First-principles data

r²SCAN run on thortveitite-type Mg2As2O7 (space group C2/m), (110) surface, 15.3 Å film (remark: doubtful: the cells may differ in a second way, such as a distortion that only some of them made, so their differences needn't come from the stated change) finished: computed smallest direct gap = 4.193 eV
HSE run on Pb4 S3 Se1(101̄0) surface (space group R3̄m), 6.2 Å thick film finished: computed smallest direct gap = 0.869 eV
HSE06@PBE run on wurtzite aluminum phosphide(101̄0) surface, 6.7 Å thick film finished: computed smallest direct gap = 2.931 eV; vs expt.: bulk AlP (zincblende, F-43m): smallest direct gap = 3.62 eV (298 K)
HSE06@PBE run on Ge5 S1 Te4(010) surface (space group Cm), 6.2 Å thick film finished: computed smallest direct gap = 1.078 eV
PBEsol+D3(BJ) run on Cd₂As₂O₇ (cadmium pyroarsenate), film with its surfaces parallel to the (110) planes, around 11 angstroms thick, outermost oxygen swapped out for sulfur finished: computed smallest direct gap = 1.913 eV
HSE run on Be1 S1 Se2 Zn2(112̄0) surface (space group P3m1), 7.6 Å thick film finished: computed smallest direct gap = 3.587 eV
r2SCAN+D3(BJ) run on As2 Ga4 P1 Sb1 (space group Cm) finished: computed smallest direct gap = 0.150 eV
GGA-PBEsol run on HfO2, (100) film, about 10 Å thick finished: computed smallest direct gap = 4.166 eV
HSEsol run on InGaP2 (space group Pmn21), (100) surface, 4.0 Å film finished: computed smallest direct gap = 2.677 eV; vs expt.: bulk Ga0.5In0.5P (alloy, F-43m): band gap = 1.9 eV (298 K, direct, random alloy (disordered Ga/In))
HSE run on brookite (titanium dioxide), (010) surface plane, 13.9 Å thick film finished: computed smallest direct gap = 3.786 eV; vs expt.: bulk TiO2 (brookite, Pbca): band gap = 3.2 eV (direct)
r²SCAN run on zinc-blende copper(I) chloride (space group F4̄3m) finished: computed smallest direct gap = 0.997 eV; vs expt.: band gap = 3.4 eV (sphalerite, 4.2 K, direct)
HSE06@PBE run on AgNO₂ (silver nitrite) (space group Imm2), nanosheet, 5 layers thick finished: computed smallest direct gap = 3.020 eV